Computed values

rhombohedral Ca2TeI2 (R-3m, rhombohedral) | a fit to the RPA's screening (on r2SCAN's bands) | inverse range of the screening: 1.17 Å⁻¹
tetragonal ordered Mg0.5Zn0.5S (I-42d, tetragonal) | a fit to the RPA's screening (on r2SCAN's bands) | inverse range of the screening: 1.23 Å⁻¹
beta-MgCl2 (P-3m1) | a fit to the RPA's screening (on r2SCAN's bands) | inverse range of the screening: 1.31 Å⁻¹
orthorhombic Rb2P2S6 (Immm, orthorhombic) | a fit to the RPA's screening (on r2SCAN's bands) | inverse range of the screening: 1.23 Å⁻¹
tetragonal ordered NaBr0.2Cl0.8 (I4/mmm, tetragonal) | a fit to the RPA's screening (on r2SCAN's bands) | inverse range of the screening: 1.23 Å⁻¹
rhombohedral CdAlAsSe (R3m, rhombohedral) | a fit to the RPA's screening (on r2SCAN's bands) | inverse range of the screening: 1.18 Å⁻¹
Zn4S3 (P-43m) | a fit to the RPA's screening (on r2SCAN's bands) | inverse range of the screening: 1.25 Å⁻¹
Ag2CdIn2S5 (P21) | a fit to the RPA's screening (on r2SCAN's bands) | inverse range of the screening: 1.22 Å⁻¹